First-principles data

substitutional nitrogen impurity (N_O) in amorphous InGaZnO₄ prepared by melt quenching at 3 K/ps, EF = E_CBM, μ referenced to ½N₂ and ½O₂ / HISS (remark: a learned potential made the glass; not checked against measurements, and a related check on crystals missed) / std. dev. of formation energy over sites, q = +1: 0.40 eV / std. dev. of formation energy over sites, q = -1: 0.30 eV
amorphous indium gallium zinc oxide (In:Ga:Zn = 1:3:2 in atomic ratio) with interstitial chlorine, EF at the CBM, referenced to ½Cl₂ / hybrid DFT (HSE06) (remark: a learned potential made the glass; not checked against measurements) / std. dev. of formation energy over sites, q = -1: 0.36 eV
fluorine substituting for oxygen in amorphous indium gallium zinc oxide (In:Ga:Zn = 2:2:1), EF = E_CBM, μ referenced to ½F₂ and ½O₂ / HISS (remark: a learned potential made the glass; not checked against measurements; some sites trap no further electrons; some of its traps are shallow in r2SCAN, and may ionise in a larger cell) / std. dev. of formation energy over sites, q = -1: 0.46 eV
chlorine incorporated in place of oxygen in an amorphous In-Zn-O network (In-to-Zn ratio of 2 to 1), EF = E_CBM, μ referenced to ½Cl₂ and ½O₂ / hybrid DFT (HSE06) (remark: a learned potential made the glass; not checked against measurements; the sites that gave a value needn't be typical; some sites trap no further electrons; some of its traps are shallow in r2SCAN, and may ionise in a larger cell) / std. dev. of formation energy over sites, q = -1: 0.75 eV
an O vacancy holding one H in amorphous Ga-Zn oxide (Ga:Zn = 2:1), Fermi level at the conduction band minimum, against ½O2 and ½H2 / HSE06 (relaxed in HSE06) (remark: a learned potential made the glass; not checked against measurements; some of its traps are shallow in r2SCAN, and may ionise in a larger cell) / std. dev. of formation energy over sites, q = -1: 0.46 eV
interstitial hydrogen in amorphous indium zinc oxide (In:Zn = 1:5), EF at the CBM, referenced to ½H₂ / DFT (r2SCAN) (remark: a learned potential made the glass; not checked against measurements) / std. dev. of formation energy over sites, q = +1: 0.19 eV / intersite standard deviation of the energy of formation at charge -1 (hydride centres only at charge -1): 0.36 eV
substitutional nitrogen impurity (N_O) in amorphous In₂O₃, EF = E_CBM, μ referenced to ½N₂ and ½O₂ / DD-PBE0 (remark: a learned potential made the glass; not checked against measurements, and a related check on crystals missed; a single hole may be bound too weakly) / std. dev. of formation energy over sites, q = 0: 0.28 eV
chlorine incorporated in place of oxygen in an amorphous In-Ga-O network (In-to-Ga ratio of 2 to 1), EF = E_CBM, μ referenced to ½Cl₂ and ½O₂ / HISS (remark: a learned potential made the glass; not checked against measurements; some sites trap no further electrons; some of its traps are shallow in r2SCAN, and may ionise in a larger cell) / std. dev. of formation energy over sites, q = -1: 0.69 eV
amorphous indium gallium zinc oxide (In:Ga:Zn = 1:2:1 in atomic ratio) with interstitial hydrogen, EF at the CBM, referenced to ½H₂ / hybrid DFT (HSE06) (remark: a learned potential made the glass; not checked against measurements) / std. dev. of formation energy over sites, q = +1: 0.27 eV / intersite standard deviation of the energy of formation at charge -1 (hydride centres only at charge -1): 0.38 eV